Calculated properties

wurtzite GaN in P63mc, Ge on N's site, charge +1, spin 1, about C3v symmetry, nucleus: Ga with 4 N at 1.94 to 1.97 Å, 3.69 Å from the atom with the most spin, mean of 6 alike; r2SCAN on HSE06 geometries (remark: the isotropic part lacks core polarization; in a test radical the isotropic part was over 25% off the all-electron value); A_iso(⁶⁹Ga) -4.69 MHz; ⁶⁹Ga anisotropic hyperfine parameter b (A∥ = a + 2b) 0.26 MHz